DFT results

Calculations on a sheet of ordered W0.5Mo0.5Se2 (+1% biaxial strain in its plane) with GFN1-xTB (tight binding) yield a wavenumber of the lowest-lying optical phonon at the Brillouin zone centre (negative if imaginary) of 86.59 cm-1.

With DFT (r2SCAN), we obtain for monoclinic zinc metasilicate [C2/m, monoclinic] (+2% uniaxial strain along [010]) a wavenumber of the lowest-lying optical phonon at the Brillouin zone centre (negative if imaginary) of 101.3 cm-1.

With DFT-PBEsol, we obtain for CrSi2-type tantalum digermanide a wavenumber of the lowest-lying optical phonon at the Brillouin zone centre (negative if imaginary) of 78.73 cm-1.

With r²SCAN+D3(BJ)-ATM, we obtain for trigonal ordered Mg0.25Zn0.75O [P3m1, trigonal] (+2.4% biaxial strain in the (0001) plane) a wavenumber of the lowest-lying optical phonon at the Brillouin zone centre (negative if imaginary) of 80.56 cm-1, an average high-frequency dielectric constant of 3.870 and a direction-averaged n(0) of 1.967.